Calculated properties

Calculations on the (010) surface of Sc2SbBi (Pbcm) (3.6 Å film) with sX-LDA (remark: doubtful: this k-mesh is coarse for a metal) yield a CBM depth below vacuum of 4.8 eV. Calculations on a (001) slab of monoclinic Zr3NbBi (C2/m) (film thickness 11.0 Å) with DFT-HSE06 (remark: doubtful: it includes the strain energy of another functional's geometry) yield a γ_surf of 0.9 J/m². Calculations on a neutral Co antisite on the Fe site in rhombohedral Ta2Fe3Co (R-3m) (cell size N_atoms = 24) with DFT-PBEsol yield a DOS near E_F (about ±0.4 eV) of 1.251 states/eV per atom, a spin polarization ratio near the Fermi energy of -7.22 %, a total magnetization of the cell of 13.17 Bohr magnetons and a largest local magnetic moment (spin contribution) of 1.248 Bohr magnetons. With DFT-PBEsol, we obtain for a Sn substitutional on As in monoclinic Zn3AsCl3 (Pm) (substituted fraction x = 1/4) (remark: doubtful) a total magnetization of the cell of 0.333 Bohr magnetons and a largest local magnetic moment (spin contribution) of 0.046 Bohr magnetons. Calculations on a neutral F monovacancy in rhombohedral RbAuF6 (R-3) (cell size N_atoms = 24) with DFT (LDA) yield a total magnetization of the cell of 1 Bohr magnetons and a largest local magnetic moment (spin contribution) of 0.419 Bohr magnetons. With DFT (LDA), we obtain for a film with its surfaces parallel to the (100) planes of FePd2Cu (thickness ≈ 8 Å, indexed as {110} in the underlying tetragonal cell, Ni substituted for the outermost Cu) a DOS near E_F (about ±0.2 eV) of 0.999 states/eV per atom, a spin polarization ratio near the Fermi energy of -65.19 % and a largest local magnetic moment (spin contribution) of 3.239 Bohr magnetons. With DFT-r2SCAN, we obtain for a neutral vanadium antisite on the Ti site (site 4 of 4) in triclinic ZrTi4VN6 (P1) (cell size N_atoms = 36) an avg. 1NN radial relaxation around the defect (+ outward, − inward) of 0.017 angstrom and a largest atomic shift in the host crystal of 0.220 angstrom. Calculations on orthorhombic ordered NbAs0.375P0.625 (Cmm2) with DFT-r2SCAN yield a DOS near E_F (about ±0.4 eV) of 0.245 states/eV per atom.